Computed values

## theta-aluminium oxide (C2/m), Al vacancy, charge 0, spin 3/2, on the Al site with 4 O at a mean 1.77 Å, about C2 symmetry, nucleus: Al with 6 O at 1.85 to 2.02 Å, 1.9 Å from the atom with the most spin, mean of 4 alike
PBEsol on HSE06 geometries results
remark: the ground state is unsure
²⁷Al nuclear quadrupole coupling constant (NQCC): 3.33 MHz
net spin within the atom's Voronoi cell: -0.005 electrons